Computed values

Sc2Hf6Zr in C2/m was studied in r2SCAN, where its real part of the dielectric function at 633 nm equals -1.5 and its imaginary relative permittivity (2nk) at 633 nm equals 19.
Within r2SCAN, cubic RhMnZrHf in F-43m is found to have a real part of the dielectric function at 633 nm of 2.9 and an imaginary relative permittivity (2nk) at 633 nm of 24.
Within r2SCAN, cubic ZnRh7 in Fm-3m is found to have a real part of the dielectric function at 633 nm of -33 and an imaginary relative permittivity (2nk) at 633 nm of 23.
Within r2SCAN, tetragonal ZnAu2MgLa in I-4m2 is found to have a real part of the dielectric function at 633 nm of -8.4 and an imaginary relative permittivity (2nk) at 633 nm of 13.